{"formula": "Ir2Ni", "sg": "Pnma", "xc": "PBEsol+DMFT", "largest local d moment surviving at long times in the paramagnet [Bohr magnetons]": 0.134, "largest instantaneous d-shell magnetic moment [Bohr magnetons]": 1.068, "quasiparticle mass enhancement 1/Z": 1.183}
{"formula": "BaRhGe3", "sg": "I4mm", "xc": "PBEsol+DMFT", "largest local d moment surviving at long times in the paramagnet [Bohr magnetons]": 0.043, "largest instantaneous d-shell magnetic moment [Bohr magnetons]": 1.140, "quasiparticle mass enhancement 1/Z": 1.032}
{"formula": "D022 InPd3", "case": "Li_In defect, substitution level 1/8", "xc": "PBEsol+DMFT", "largest local d moment surviving at long times in the paramagnet [Bohr magnetons]": 0.028, "largest instantaneous d-shell magnetic moment [Bohr magnetons]": 0.692}
{"formula": "Fe4RhZr5 (1 0 1) surface", "sg": "P4/mmm", "case": "9.3 Å thick film", "xc": "PBEsol+DMFT", "largest local d moment surviving at long times in the paramagnet [Bohr magnetons]": 1.902, "largest instantaneous d-shell magnetic moment [Bohr magnetons]": 2.366}
{"formula": "CrIrZn7", "sg": "Imm2", "xc": "PBEsol+DMFT", "largest local d moment surviving at long times in the paramagnet [Bohr magnetons]": 3.277, "largest instantaneous d-shell magnetic moment [Bohr magnetons]": 3.530}
{"formula": "W2Mo5CrN8", "sg": "P3m1", "xc": "PBEsol+DMFT", "largest local d moment surviving at long times in the paramagnet [Bohr magnetons]": 0.721, "largest instantaneous d-shell magnetic moment [Bohr magnetons]": 2.030}
{"formula": "GePt2Si3Ti4", "sg": "Amm2", "xc": "PBEsol+DMFT", "largest local d moment surviving at long times in the paramagnet [Bohr magnetons]": 0.191, "largest instantaneous d-shell magnetic moment [Bohr magnetons]": 1.655, "quasiparticle mass enhancement 1/Z": 1.199}
{"formula": "FePt12In3", "sg": "P4/mmm", "case": "neutral Pt vacancy (site 3 of 5), 32-atom cell", "xc": "PBEsol+DMFT", "largest local d moment surviving at long times in the paramagnet [Bohr magnetons]": 3.046, "largest instantaneous d-shell magnetic moment [Bohr magnetons]": 3.173}
{"formula": "B2 rhodium aluminide", "case": "Ru_Al defect, 12.5% Ru-doped", "xc": "PBEsol+DMFT", "largest local d moment surviving at long times in the paramagnet [Bohr magnetons]": 1.260, "largest instantaneous d-shell magnetic moment [Bohr magnetons]": 1.872}
{"formula": "FeSi2", "sg": "Cmce", "xc": "PBEsol+DMFT", "largest local d moment surviving at long times in the paramagnet [Bohr magnetons]": 0.000, "largest instantaneous d-shell magnetic moment [Bohr magnetons]": 1.553}
{"formula": "NiPt14V", "sg": "P4/mmm", "case": "neutral v_Pt defect (site 4 of 5), supercell of 32 atoms", "xc": "PBEsol+DMFT", "largest local d moment surviving at long times in the paramagnet [Bohr magnetons]": 0.420, "largest instantaneous d-shell magnetic moment [Bohr magnetons]": 1.867}
{"formula": "Fe8MnPt3", "sg": "Cmmm", "xc": "PBEsol+DMFT", "remark": "not the ground state", "largest local d moment surviving at long times in the paramagnet [Bohr magnetons]": 3.223, "largest instantaneous d-shell magnetic moment [Bohr magnetons]": 3.480}
{"formula": "AuNi8", "sg": "I4/mmm", "xc": "PBEsol+DMFT", "largest local d moment surviving at long times in the paramagnet [Bohr magnetons]": 0.352, "largest instantaneous d-shell magnetic moment [Bohr magnetons]": 1.038}
{"formula": "CoCuP", "sg": "P4/nmm", "xc": "PBEsol+DMFT", "largest local d moment surviving at long times in the paramagnet [Bohr magnetons]": 0.147, "largest instantaneous d-shell magnetic moment [Bohr magnetons]": 1.376, "quasiparticle mass enhancement 1/Z": 1.274}
{"formula": "PdHF6", "sg": "C2/m", "case": "neutral F vacancy (2-fold site), 32-atom cell", "xc": "PBEsol+DMFT", "largest local d moment surviving at long times in the paramagnet [Bohr magnetons]": 0.679, "largest instantaneous d-shell magnetic moment [Bohr magnetons]": 1.353}
{"formula": "Al5NiPt2Ru2 (1 1 0) surface", "sg": "P4/mmm", "case": "8.6 Å thick film", "xc": "PBEsol+DMFT", "largest local d moment surviving at long times in the paramagnet [Bohr magnetons]": 0.095, "largest instantaneous d-shell magnetic moment [Bohr magnetons]": 1.413, "quasiparticle mass enhancement 1/Z": 1.119}
{"formula": "Ca2Mn2P2N", "sg": "C2/m", "case": "(010) surface, 5.5 Å film", "xc": "PBEsol+DMFT", "largest local d moment surviving at long times in the paramagnet [Bohr magnetons]": 2.315, "largest instantaneous d-shell magnetic moment [Bohr magnetons]": 2.822}
{"formula": "Co4Hf3Si4", "sg": "Immm", "xc": "PBEsol+DMFT", "largest local d moment surviving at long times in the paramagnet [Bohr magnetons]": 0.140, "largest instantaneous d-shell magnetic moment [Bohr magnetons]": 1.391}
{"formula": "Ag3MnO8P2", "sg": "P-1", "case": "neutral V_O defect (site 1 of 4), supercell of 42 atoms", "xc": "PBEsol+DMFT", "largest local d moment surviving at long times in the paramagnet [Bohr magnetons]": 4.800, "largest instantaneous d-shell magnetic moment [Bohr magnetons]": 4.821}
{"formula": "Al5Fe2Ti", "sg": "I4/mmm", "xc": "PBEsol+DMFT", "largest local d moment surviving at long times in the paramagnet [Bohr magnetons]": 1.512, "largest instantaneous d-shell magnetic moment [Bohr magnetons]": 2.118}
{"formula": "AgCCrY2", "sg": "P4/mmm", "case": "Mg_Ag defect, substitution level 1/6", "xc": "PBEsol+DMFT", "largest local d moment surviving at long times in the paramagnet [Bohr magnetons]": 2.549, "largest instantaneous d-shell magnetic moment [Bohr magnetons]": 3.000}
{"formula": "MnCO3 (manganese carbonate)", "sg": "P2/c", "xc": "PBEsol+DMFT", "remark": "not the ground state", "largest local d moment surviving at long times in the paramagnet [Bohr magnetons]": 4.868, "largest instantaneous d-shell magnetic moment [Bohr magnetons]": 4.881}
{"formula": "wolframite-type NiMoO4", "sg": "P2/c", "case": "La substituting for Mo, 1 in 4", "xc": "PBEsol+DMFT", "remark": "not the ground state", "largest local d moment surviving at long times in the paramagnet [Bohr magnetons]": 1.805, "largest instantaneous d-shell magnetic moment [Bohr magnetons]": 1.867}
{"formula": "Fe4AsPO11", "sg": "P1", "xc": "PBEsol+DMFT", "remark": "not the ground state", "largest local d moment surviving at long times in the paramagnet [Bohr magnetons]": 4.735, "largest instantaneous d-shell magnetic moment [Bohr magnetons]": 4.759}
{"formula": "cubic BaFeO3", "xc": "PBEsol+DMFT", "largest local d moment surviving at long times in the paramagnet [Bohr magnetons]": 3.809, "largest instantaneous d-shell magnetic moment [Bohr magnetons]": 3.965}
{"formula": "HfIrMoZr", "sg": "F-43m", "xc": "PBEsol+DMFT", "largest local d moment surviving at long times in the paramagnet [Bohr magnetons]": 0.214, "largest instantaneous d-shell magnetic moment [Bohr magnetons]": 1.689, "quasiparticle mass enhancement 1/Z": 1.098}
{"formula": "Al5Co2", "sg": "R-3m", "xc": "PBEsol+DMFT", "largest local d moment surviving at long times in the paramagnet [Bohr magnetons]": 0.324, "largest instantaneous d-shell magnetic moment [Bohr magnetons]": 1.388, "quasiparticle mass enhancement 1/Z": 1.572}
{"formula": "Al3B2Fe5", "sg": "P4/mbm", "case": "O_B defect, 25% O-doped", "xc": "PBEsol+DMFT", "largest local d moment surviving at long times in the paramagnet [Bohr magnetons]": 2.149, "largest instantaneous d-shell magnetic moment [Bohr magnetons]": 2.526}
{"formula": "RuPdO4", "sg": "Cmmm", "case": "(010) surface, 9.5 Å film", "xc": "PBEsol+DMFT", "largest local d moment surviving at long times in the paramagnet [Bohr magnetons]": 1.784, "largest instantaneous d-shell magnetic moment [Bohr magnetons]": 2.295}
{"formula": "Ca2MnPd9", "sg": "P4/mmm", "xc": "PBEsol+DMFT", "largest local d moment surviving at long times in the paramagnet [Bohr magnetons]": 4.128, "largest instantaneous d-shell magnetic moment [Bohr magnetons]": 4.200}
{"formula": "NbMn2S6", "sg": "C2/m", "case": "sheet, 2 layers", "xc": "PBEsol+DMFT", "largest local d moment surviving at long times in the paramagnet [Bohr magnetons]": 2.724, "largest instantaneous d-shell magnetic moment [Bohr magnetons]": 3.044}
{"formula": "Pt7Ni", "sg": "Fm-3m", "xc": "PBEsol+DMFT", "largest local d moment surviving at long times in the paramagnet [Bohr magnetons]": 0.796, "largest instantaneous d-shell magnetic moment [Bohr magnetons]": 1.054}